Computed values

trigonal Rb6Mn3Cl14 (P3) by r2SCAN+U+rVV10 -> DOS effective mass md* of the conduction band 15 m_e, effective density of states in the conduction band at 300 K 1.5e+21 cm⁻³, CB1–CB2 separation within the CBM spin channel 0.00 eV, energy offset to the CBM of the other spin channel 1.79 eV, hole effective mass 11 m_e, hole density-of-states effective mass 4.1 m_e
hexagonal Y3Au2In3 (P-62m) by r2SCAN -> unscreened intraband plasma energy 4.08 eV, smallest eigenvalue of the unscreened plasma frequency tensor 3.08 eV, first (lowest) plasmon energy 12.83 eV, plasmonic quality factor −ε1/ε2 at 633 nm 0.56, solar absorptivity of the opaque material 38 %, light transmittance τv of a 10 nm layer 32 %
triclinic C11H15N5S (P-1) by HSE06 -> calculated direct gap Eg^dir 4.10 eV, calculated electronic band gap Eg with SOC included 4.08 eV
tetragonal Au2InAlSe4 (I-4) by r2SCAN+rVV10 -> DOS at the Fermi level 0.003 per eV per atom
rhombohedral CoTiF6 (R-3) by HSE06 -> magnitude of the largest Co magnetic moment within atomic spheres 2.67 μ_B
rhombohedral Rb6OCl4 (R-3c) by r2SCAN+rVV10 -> first-order pressure coefficient of the electronic gap 124 meV/GPa, calculated volumetric deformation potential of the energy gap -2.10 eV, calculated slope of the minimum direct gap vs. ln(V/V0) -2.10 eV, bulk modulus (K) 16.9 GPa
tetragonal CaPd2Zn2 (I4/mmm) by r2SCAN -> reflectivity at 450 nm 56 %, reflectivity at 550 nm 68 %, reflectivity at 633 nm 71 %, reflectivity at 650 nm 71 %
orthorhombic Y2Bi (Pnma) by r2SCAN+rVV10 -> Y 4d electron count per atom (filled states) 2.1, normalized first moment of the occupied Y 4d projected density of states about EF -1.62 eV, Bi 6s electron count per atom (filled states) 1.6, normalized first moment of the occupied Bi 6s projected density of states about EF -11.47 eV, Bi 6p electron count per atom (filled states) 3.8, normalized first moment of the occupied Bi 6p projected density of states about EF -3.11 eV
Ta4Ru5Ga (P4/mmm) by r2SCAN -> absorptive part of the interband relative permittivity at 3 eV 26, absorptive part of the interband relative permittivity at 5 eV 15
η-carbide Mo3Ni3C by r2SCAN -> magnetic moment 0.1 Bohr magnetons per atom
hexagonal Rb6MgS4 (P6_3mc) by r2SCAN+rVV10 -> ⟨V_Bader⟩(Rb) 28.9 Å3, ⟨V_Bader⟩(Mg) 6.4 Å3, ⟨V_Bader⟩(S) 41.5 Å3
rhombohedral La6PuO12 (R-3) by r2SCAN -> calculated direct gap Eg^dir 1.01 eV, calculated electronic band gap Eg with SOC included 0.90 eV
orthorhombic KNd2CuS4 (Cmcm) by r2SCAN -> ⟨q_Bader⟩(K) 0.84 e, ⟨q_Bader⟩(Nd) 1.94 e, ⟨q_Bader⟩(Cu) 0.44 e, ⟨q_Bader⟩(S) -1.29 e
tetragonal Nb4Ni5Sn5 (I-4) by r2SCAN with spin–orbit coupling -> spin splitting ΔEVB 7 meV, valence-band linear Rashba/Dresselhaus spin-splitting coefficient 0.10 eV Å, conduction-band spin splitting Δc 4 meV, conduction-band spin-splitting constant α 0.15 eV Å
orthorhombic Y2NiGe6 (Amm2) by r2SCAN -> Ge 4p electron count per atom (filled states) 2.7, normalized first moment of the occupied Ge 4p projected density of states about EF -3.37 eV
trigonal CaGeSeO6 (P312) by HSE06 -> calculated direct gap Eg^dir 5.08 eV, calculated electronic band gap Eg with SOC included 4.87 eV